Simulation summary

- RuIrO4 (I41md), (110) surface, 11.2 Å film: DFT (r2SCAN) calculated band gap 0.00 eV
- Ni5Cu (P4/mmm), (110) face, t_film = 5.2 Å: hybrid DFT (HSE06) (remark: doubtful: it includes the strain energy of another functional's geometry) surface energy per unit area 1.23 J/m2
- Cd2Zn4S3Se3 (Cm): v2-sregTM strong optical absorption onset E_onset at 10 μm⁻¹ 3.034 eV, reflectance at 589 nm 22.64 %, refractive index at 589 nm 2.794, k (589 nm) 0.226, refractive index at 193 nm 1.954, k (193 nm) 2.119
- Cd3Zn3S4Se2 (P-4m2), P atom occupying a Se lattice site, 1-in-4 replacement: hybrid DFT (HSE06) (remark: doubtful: a hybrid seldom loses a moment, so this one has probably kept a false state from its start) calculated largest energy gap near the Fermi level 1.664 eV, calculated energy of the lowest unoccupied state relative to the highest occupied state 0.000 eV, total magnetization of the cell 0.000 μ_B, maximum local spin moment 0.000 μ_B
- Be2H3BO5 (P1), freestanding sheet, layer count 1: MACE-MPA-0+D3(BJ) (machine-learned potential) formation enthalpy -1.99 eV atom⁻¹
- RbHg2F5 (Immm), neutral interstitial Li atom, relative to the pure elements, supercell of 32 atoms: DFT (r2SCAN) defect formation enthalpy ΔH_f -3.16 eV
- Pd2Au3Cu (C2/m), Cd atom occupying a Pd lattice site (site 1 of 3), 1-in-12 replacement: DFT (PBEsol) density of states within about 0.4 eV of the Fermi energy 0.397 states/eV per atom
- PdAu2Sn2 (C2/c): DFT (PBEsol) (remark: without LO-TO splitting) highest phonon wavenumber at q = 0 (without LO–TO splitting) 159 cm⁻¹
- TaRh (Pmma): DFT (PBEsol) average volume per atom 15.5 Å³ per atom
- HfZrCu6 (R-3), (11-20) surface, 11.1 Å film: DFT (PBEsol) surface energy per unit area 1.94 J/m2
- HfZr3Ti4N4 (Pm): hybrid DFT (HSE06) density of states within about 0.4 eV of the Fermi energy 0.357 states/eV per atom
- Fe2NiAs (I-4): hybrid DFT (HSE06) magnetic moment 1.37 μB/atom
- Ta6Mo (I4/mmm), (001) face, t_film = 11.5 Å: optPBE-vdW density of states within about 0.2 eV of the Fermi energy 0.998 states/eV per atom
- TiNbCo4Al2 (P-4m2), Ta substituting for Nb, 1 in 4: vdW-DF2 density of states within about 0.4 eV of the Fermi energy 0.856 states/eV per atom
- IrSn2 (Fm-3m), (311) face, t_film = 5.7 Å: DFT (r2SCAN) mean nearest-neighbour (NN) spacing 2.660 angstrom, film thickness t from the outermost nuclear positions 4.578 angstrom, shortest nearest-neighbor distance 2.598 angstrom
- Na2US3 (C2/m), (010) face, t_film = 11.9 Å: DFT (PBEsol) mean nearest-neighbour (NN) spacing 2.657 angstrom, film thickness t from the outermost nuclear positions 10.27 angstrom, shortest nearest-neighbor distance 2.497 angstrom
- TaV2Mn3 (P4/mmm): hybrid DFT (HSE06) calculated band gap 0.00 eV
- Ba2AgGa3 (Fmmm), K atom occupying a Ba lattice site (next to 2 Ag and 10 Ga), 1-in-8 replacement: BEEF-vdW (remark: doubtful: it includes the strain energy of another functional's geometry) substitution energy 1.27 eV
- HgZn2Te3 (Cc): hybrid DFT (HSE06) calculated band gap 1.32 eV
- Ta4Ga2C (Pbam), (100) surface, 3.6 Å film: hybrid DFT (HSE06) (remark: doubtful: it includes the strain energy of another functional's geometry) surface energy per unit area 2.53 J/m2
- Y5CuIn4 (P4/mmm), (110) face, t_film = 9.9 Å: DFT (r2SCAN) mean nearest-neighbour (NN) spacing 3.117 angstrom, film thickness t from the outermost nuclear positions 7.744 angstrom, shortest nearest-neighbor distance 2.776 angstrom
- stannite-type Cu2ZnGeTe4, Ir atom occupying a Cu lattice site, 1-in-8 replacement: MS-B86bl (remark: doubtful: it includes the strain energy of another functional's geometry) substitution energy 1.53 eV
- cadmium indate (I4_1/amd), Hf atom occupying an In lattice site, 1-in-8 replacement: DFT-LDA calculated largest energy gap near the Fermi level 0.978 eV, calculated energy of the lowest unoccupied state relative to the highest occupied state 0.000 eV
- alpha-antimony telluride, Bi atom occupying a Sb lattice site, 1-in-14 replacement: PET-OMat-S (machine-learned potential) (remark: doubtful: it includes the strain energy of another functional's geometry) substitution energy -0.24 eV